| formula | space group | functional | E_form [eV atom⁻¹] |
|---|---|---|---|
| CaRu2C2 | I4/mmm | PET-OMat-S (machine-learned potential) | 0.08 |